crystal & case & functional & remark & result \\
\hline
Al(dmap)(CH3)2 adsorbed on Al-terminated θ-CuAl2(001) & dmap: 1-dimethylamino-2-propoxide & rev-vdW-DF2 & - & d(C–O) in the adsorbate 1.45 angstrom; r$_{max}$(C–N), adsorbate-internal bonds 1.49 angstrom \\
Nb(CO) on Si-terminated NbSi$_2$(10-12) & - & rev-vdW-DF2 & the surface itself rearranges & d(C–O) in the adsorbate 1.38 angstrom \\
MoCpN(CO)2 adsorbed on Mo(110) & - & rev-vdW-DF2 & - & d(C–O) in the adsorbate 1.36 angstrom; d(Mo–N) in the adsorbate 1.99 angstrom \\
Al(CH3CH(CH3)O)(N(CH3)2) adsorbed on Al-terminated Al3Ti(110) & - & rev-vdW-DF2 & - & d(C–O) in the adsorbate 1.46 angstrom; d(Al–N) in the adsorbate 1.94 angstrom; d(C–N) in the adsorbate 1.48 angstrom \\
SiOCH(CH2N(CH3)2)(CH3) adsorbed on Si-terminated NiSi2(111) & - & rev-vdW-DF2 & - & d(C–O) in the adsorbate 1.47 angstrom; d(O–Si) in the adsorbate 1.98 angstrom \\
CH$_3$N(CH)CH$_2$CH(CH$_3$)O* on Ni(111) & - & rev-vdW-DF2 & - & d(C–O) in the adsorbate 1.43 angstrom \\